First-principles data

Formula	Space group	System	Theory	Remark	Result
ScV2O6	P1	temperature: 300	Boltzmann equation in r2SCAN+U	without scattering by spins	average lattice thermal conductivity at 300 K (r2SCAN+U) 4.10 W/mK; r2SCAN+U BTE phonon thermal conductivity κph in the direction of poorest heat conduction at 300 K 2.99 W/mK; r2SCAN+U Boltzmann-transport phonon thermal conductivity anisotropy factor (highest/lowest direction) at T = 300 K 1.61
Ni34Tc3O40	I4/mmm	-	Boltzmann equation in r2SCAN+U	without scattering by spins	average lattice thermal conductivity at 300 K (r2SCAN+U) 15.6 W/mK
LaMoO3	Pnma	temperature: 300	Boltzmann equation in r2SCAN+U	without scattering by spins	average lattice thermal conductivity at 300 K (r2SCAN+U) 5.21 W/mK; r2SCAN+U BTE phonon thermal conductivity κph in the direction of poorest heat conduction at 300 K 4.98 W/mK; r2SCAN+U Boltzmann-transport phonon thermal conductivity anisotropy factor (highest/lowest direction) at T = 300 K 1.09
HfVO4	P2/c	temperature: 300	Boltzmann equation in r2SCAN+U	without scattering by spins	average lattice thermal conductivity at 300 K (r2SCAN+U) 8.59 W/mK; r2SCAN+U BTE phonon thermal conductivity κph in the direction of poorest heat conduction at 300 K 6.38 W/mK; r2SCAN+U Boltzmann-transport phonon thermal conductivity anisotropy factor (highest/lowest direction) at T = 300 K 1.57